Computed values

PET-OMAD-S (machine-learned potential) gives TaIrCuAl [F-43m] a compression modulus of 205 GPa. LDA predicts that Cu2CdSiSe4 [#121] has a compression modulus of 75 GPa. HISS+SOC gives ordered AgGaS0.5Te1.5 [#5] a compression modulus of 51 GPa. GGA-PBEsol gives Ti4CoIrAl4 [P-1] (remark: doubtful: it relaxed to a cell whose proportions differ from the given one's by over 8%) a compression modulus of 138 GPa. GGA-PBEsol gives PdPt3Zn4 [#123] a compression modulus of 194 GPa. MACE-MPA-0 (machine-learned potential) predicts that Be3ZnSeTe3 [#6] has a compression modulus of 63 GPa. PET-MAD-S 1.6 (machine-learned potential) gives Al3PAs2 [#186] a compression modulus of 73 GPa. GGA-PBEsol gives Ti3Pt2CoAl3 [#189] a compression modulus of 168 GPa. N12 predicts that NaCaBN2 [#119] has a compression modulus of 58 GPa. PET-MAD-S 1.6 (machine-learned potential) predicts that ordered Ga0.5Al0.5P0.5Sb0.5 [#25] has a compression modulus of 63 GPa. PET-OMat-S (machine-learned potential) predicts that Mo2In3Sb [#42] has a compression modulus of 81 GPa. GGA-PBEsol gives chalcopyrite AgAlSe2 a compression modulus of 62 GPa. GGA-PBEsol predicts that La2AgCuSi2 [#187] has a compression modulus of 86 GPa. PET-OMAD-S (machine-learned potential) predicts that V2Pd [#129] has a compression modulus of 188 GPa. MACE-MPA-0 (machine-learned potential) predicts that cubic perovskite CaNbO3 has a compression modulus of 191 GPa. GGA-PBEsol predicts that Hf3Ni [#123] has a compression modulus of 132 GPa.